Calculated properties

r²SCAN predicts that the point defect V_N^× in TiSiN2 (Pmma) (under nitrogen-rich conditions) has a formation energy E_f of 1.88 eV.
HSE06 predicts that a neutral O vacancy in delafossite AgAlO2 (R-3m) (O-rich) has a formation energy E_f of 4.65 eV.
r²SCAN predicts that the point defect V_Ba^× in BaIrSi3 (barium iridium silicide) (I4mm) (under barium-rich conditions) has a formation energy E_f of 3.73 eV.
r²SCAN predicts that the point defect V_Nb^× in β-W-type Nb3In (under niobium-rich conditions) has a formation energy E_f of 1.88 eV.
r²SCAN gives the point defect V_N^× in Zr2NbN3 (zirconium niobium nitride) (I4/mmm) (under nitrogen-rich conditions) a formation energy E_f of 1.47 eV.
r²SCAN gives the point defect V_Se^× in Y3As2Se (Immm) (under selenium-rich conditions) a formation energy E_f of 4.76 eV.
r²SCAN gives the point defect V_Fe^× in intermetallic FeIrAl2 (I4/mmm) (under iron-rich conditions) a formation energy E_f of 0.28 eV.
r²SCAN gives the point defect V_O^× in PrEu2O3 (praseodymium europium oxide) (P-3m1) (under oxygen-rich conditions) a formation energy E_f of 6.55 eV.
r²SCAN gives a neutral Ga vacancy in Ti6RhGa (Pmna) (Ga-rich) a formation energy E_f of 4.28 eV.
r²SCAN gives the point defect V_O^× in MnTi3O6 (manganese titanium oxide) (I41/amd) (under oxygen-rich conditions) a formation energy E_f of 5.60 eV.
r²SCAN+rVV10 predicts that a neutral As vacancy in RhAsSe (Pna21) (As-rich) has a formation energy E_f of 3.39 eV.
r²SCANh predicts that the point defect V_O^× in β-magnesium molybdate (under oxygen-rich conditions) has a formation energy E_f of 4.65 eV.
r²SCAN gives the point defect V_N^× in Ti7MoN8 (titanium molybdenum nitride) (Amm2) (under nitrogen-rich conditions) a formation energy E_f of 1.13 eV.
r²SCAN gives the point defect V_Ir^× in skutterudite Sn3Ir2S3 (under iridium-rich conditions) a formation energy E_f of 2.75 eV.
r²SCAN+rVV10 gives a neutral W vacancy in Sn2W8Se11S12 (P-3) (W-rich) a formation energy E_f of 6.32 eV.
r²SCAN gives the point defect V_Ni^× in intermetallic W3Ni4Pt2 (P21/m) (under nickel-rich conditions) a formation energy E_f of 1.86 eV.